First-principles data

Formula; Space group; Case; Method; Remark; Result
trigonal Sr₂CaO₃; P3̄m1; biaxially strained by -2.4% in the (0001) plane; SevenNet-0 (machine-learned potential); -; "strain energy per atom 10.63 meV atom⁻¹; average of the two in-plane principal stresses (tension taken as positive) -4.401 GPa"
orthorhombic Al₄PAs₃; Amm2; biaxially strained by -1.6% in the (001) plane; GFN1-xTB (tight binding); -; "strain energy per atom 3.077 meV atom⁻¹; average of the two in-plane principal stresses (tension taken as positive) -1.462 GPa"
orthorhombic W₃Ta₃PtAg; Pmmm; biaxially strained by -1.5% in the (001) plane; EAM (force field); doubtful: it relaxed to a cell whose proportions differ from the given one's by over 8%; "strain energy per atom 9.020 meV atom⁻¹; average of the two in-plane principal stresses (tension taken as positive) -5.776 GPa"
tetragonal RbCuTe; P4/nmm; biaxially strained by +1% in the (001) plane; PET-OMAD-S (machine-learned potential); -; "strain energy per atom 0.903 meV atom⁻¹; average of the two in-plane principal stresses (tension taken as positive) 0.471 GPa"
orthorhombic W₂CoNi; Pmmm; biaxially strained by +0.75% in the (001) plane; SevenNet-0 (machine-learned potential); -; "strain energy per atom 1.465 meV atom⁻¹; average of the two in-plane principal stresses (tension taken as positive) 2.416 GPa"
ZrS2; -; sheet, +1.5% uniaxial strain along a shortest lattice vector, other dimensions held; LDA; -; "strain energy per atom 2.211 meV atom⁻¹; in-plane uniaxial stress (+ tensile, − compressive) 1.238 N/m"
rhombohedral GeSb₂SeTe₃; R3m; +2.4% [0001] uniaxial strain, lateral dimensions fixed; PBEsol; -; "strain energy per atom 2.584 meV atom⁻¹; uniaxial tensile stress (negative in compression) 1.263 GPa"
γ-TiCu; P4/nmm; -2% axial strain in the [001] direction; PET-OMAD-S (machine-learned potential); -; "strain energy per atom 2.465 meV atom⁻¹; uniaxial tensile stress (negative in compression) -2.944 GPa"
orthorhombic CdAs; Pbca; biaxially strained by -0.8% in the (001) plane; PBEsol; -; "strain energy per atom 1.151 meV atom⁻¹; average of the two in-plane principal stresses (tension taken as positive) -0.845 GPa"
rhombohedral perovskite GaLaO₃; -; biaxially strained by +2.4% in the (0001) plane; PET-MAD-S 1.6+D3(BJ) (machine-learned potential); -; "strain energy per atom 14.98 meV atom⁻¹; average of the two in-plane principal stresses (tension taken as positive) 8.324 GPa"
orthorhombic Fe₂OSe; Cmmm; biaxially strained by +1% in the (001) plane; PET-OMat-S (machine-learned potential); -; "strain energy per atom 2.446 meV atom⁻¹; average of the two in-plane principal stresses (tension taken as positive) 2.240 GPa"
Ti2WMoC4; C2/m; +1% biaxial strain in the (001) plane; PET-MAD-S 1.6 (machine-learned potential); -; "strain energy per atom 3.233 meV atom⁻¹; average of the two in-plane principal stresses (tension taken as positive) 5.008 GPa"
orthorhombic lutetium chromite; -; biaxially strained by +3% in the (001) plane; PET-OMat-S (machine-learned potential); not the ground state; "strain energy per atom 19.45 meV atom⁻¹; average of the two in-plane principal stresses (tension taken as positive) 9.108 GPa"
monoclinic PdAg₂Cu₃Sn₂; Pm; -0.8% axial strain in the [100] direction; PBE; doubtful; strain energy per atom 0.193 meV atom⁻¹
rhombohedral In₃GaSbP₃; R3m; biaxially strained by -1% in the (0001) plane; r2SCAN; -; "strain energy per atom 2.210 meV atom⁻¹; average of the two in-plane principal stresses (tension taken as positive) -1.355 GPa"
BiSbSTe2; Pm; +0.75% biaxial strain in the (001) plane; PBEsol; -; "strain energy per atom 0.677 meV atom⁻¹; average of the two in-plane principal stresses (tension taken as positive) 0.476 GPa"
hexagonal Li₂Fe₃TeO₈; P6₃mc; biaxially strained by +2.25% in the (0001) plane; MACE-MPA-0 (machine-learned potential); -; "strain energy per atom 7.165 meV atom⁻¹; average of the two in-plane principal stresses (tension taken as positive) 4.466 GPa"
trigonal Pd₆SiGe₂; P3; biaxially strained by +0.8% in the (0001) plane; PBE; doubtful; strain energy per atom 0.627 meV atom⁻¹
trigonal WTiSSe₃; P3m1; biaxially strained by -3% in the (0001) plane; GFN1-xTB (tight binding); -; "strain energy per atom 16.56 meV atom⁻¹; average of the two in-plane principal stresses (tension taken as positive) -5.165 GPa"
Ti4NbN5; I4/m; +1.5% biaxial strain in the (001) plane; GFN1-xTB (tight binding); -; "strain energy per atom 5.665 meV atom⁻¹; average of the two in-plane principal stresses (tension taken as positive) 6.022 GPa"
trigonal CdZnS₂; P3m1; biaxially strained by +4.5% in the (0001) plane; PBE; -; "strain energy per atom 27.54 meV atom⁻¹; average of the two in-plane principal stresses (tension taken as positive) 4.192 GPa"
Sc2SeTe2; P-6m2; +2% biaxial strain in the (0001) plane; PET-OMAD-S (machine-learned potential); -; "strain energy per atom 10.36 meV atom⁻¹; average of the two in-plane principal stresses (tension taken as positive) 2.695 GPa"
monoclinic ZrTi₃Si₄; Pm; +1.5% biaxial strain parallel to (001), zero out-of-plane strain; PET-OMat-S (machine-learned potential); -; "strain energy per atom 7.438 meV atom⁻¹; average of the two in-plane principal stresses (tension taken as positive) 4.864 GPa"
orthorhombic GeSi₂N₄; Imma; biaxially strained by -1.6% in the (001) plane; SevenNet-l3i5 (machine-learned potential); -; "strain energy per atom 7.750 meV atom⁻¹; average of the two in-plane principal stresses (tension taken as positive) -8.817 GPa"
stannite Cu2HgSiTe4; I-42m; +1.5% uniaxial strain along [110], other dimensions held; PW91; -; "strain energy per atom 1.510 meV atom⁻¹; uniaxial tensile stress (negative in compression) 1.177 GPa"
NaSc2AuO4; C2/m; -2.4% uniaxial strain along [100]; PBE; -; "strain energy per atom 4.332 meV atom⁻¹; uniaxial tensile stress (negative in compression) -3.492 GPa"
α-tungsten monoboride; -; biaxially strained by -3% in the (001) plane; MACE-MPA-0 (machine-learned potential); -; "strain energy per atom 38.28 meV atom⁻¹; average of the two in-plane principal stresses (tension taken as positive) -18.51 GPa"
tetragonal Fe₄Co₃Ni; P4/mmm; +0.5% axial strain in the [110] direction; EAM (force field); -; "strain energy per atom 0.054 meV atom⁻¹; uniaxial tensile stress (negative in compression) 0.302 GPa"
ScIn2AlO6; Cm; -0.5% uniaxial strain along [100]; PBE; -; "strain energy per atom 0.127 meV atom⁻¹; uniaxial tensile stress (negative in compression) -0.474 GPa"
orthorhombic Ba₂Pt₅Pd₅; Cmmm; -2.25% biaxial strain parallel to (001), zero out-of-plane strain; PET-OMat-S (machine-learned potential); -; "strain energy per atom 17.31 meV atom⁻¹; average of the two in-plane principal stresses (tension taken as positive) -6.654 GPa"
tetragonal Ce₂GaSb₄As; I4mm; biaxially strained by -2.4% in the (001) plane; PET-OMat-S (machine-learned potential); -; "strain energy per atom 11.04 meV atom⁻¹; average of the two in-plane principal stresses (tension taken as positive) -2.857 GPa"
Cs4SnS4; P-43m; -0.75% uniaxial strain along [110]; PET-MAD-S 1.6 (machine-learned potential); -; "strain energy per atom 0.189 meV atom⁻¹; uniaxial tensile stress (negative in compression) -0.189 GPa"